Calculated properties

| Formula | Space group | System | Theory | Isotropic ¹⁴N hyperfine coupling a [MHz] | Axial ¹⁴N hyperfine coupling b (A∥ = a + 2b) [MHz] | Quadrupole coupling eQVzz/h of ¹⁴N [MHz] | Net spin on the atom (in its Voronoi cell) [electrons] |
|---|---|---|---|---|---|---|---|
| wurtzite aluminum nitride | P6_3mc | magnesium–germanium defect pair (Mg(Al)–Ge(Al)), charge +1, spin 1/2, about Cs symmetry, nucleus: N with 4 Al at 1.89 to 1.90 Å, 2.9 Å from the atom with the most spin, mean of 2 alike | PBEsol on HSE06 geometries | 1.38 | 3.06 | 0.36 | 0.059 |